{"compound": "Cs2PdS2", "space_group": "Cmc21", "system": "(100) surface, 3.7 Å film", "method": "DFT-PBEsol", "E_vac − E_VBM [eV]": 3.38}
{"compound": "monoclinic Sr₂SiF₈(001) slab", "space_group": "C2/m, #12", "system": "4.4 Å slab", "method": "PET-MAD-S 1.6 (machine-learned potential)", "surface energy γ [J/m2]": 0.40}
{"compound": "YbHO2", "space_group": "P21/m", "method": "DFT-PBEsol", "Hill-averaged shear modulus G_H [GPa]": 68.40, "VRH-averaged elastic modulus E [GPa]": 174.5, "ν_VRH": 0.276, "speed of sound (longitudinal, polycrystalline) [km/s]": 5.104, "polycrystalline shear wave velocity [km/s]": 2.839, "Debye temperature (elastic) [K]": 435.8}
{"compound": "monoclinic Ag₄SiGeTe₆", "space_group": "Cm, #8", "method": "DFT-r2SCAN", "ρ [g/cm³]": 5.809, "average nearest-neighbor distance [Å]": 2.624, "cell parameter a [Å]": 7.765, "lattice constant b [Å]": 13.15, "lattice parameter c [Å]": 7.762, "conventional-cell β [°]": 110.6}
{"compound": "orthorhombic MgCu₂SiS₄", "space_group": "Pmn2₁, #31", "system": "Ru atom occupying a Si lattice site, 1 out of 4", "method": "DFT-HSE06", "remark": "doubtful", "calculated largest energy gap near the Fermi level [eV]": 1.574, "lab value": "undoped MgCu2SiS4 (orthorhombic, Pmn21): band gap 3.2 eV"}
{"compound": "rhombohedral HfSc₃Zn₂Al₆ intermetallic", "space_group": "R3m, #160", "method": "DFT-HSE06", "calculated bandgap [eV]": 0.00}
{"compound": "tetragonal La₂Pt₄Ga₃Al intermetallic", "space_group": "P4̄m2, #115", "system": "neutral Pt vacancy defect (site 2 of 3), 30-site supercell, all Δμ = 0 relative to the elemental phases", "method": "DFT-HSE06", "remark": "doubtful: it includes the strain energy of another functional's geometry", "defect formation energy [eV]": 1.71}
{"compound": "CoMoAs2", "space_group": "P63/mmc", "system": "(10-10) surface, 5.9 Å film", "method": "DFT-HSE06", "remark": "doubtful: it includes the strain energy of another functional's geometry", "surface energy γ [J/m2]": 1.81}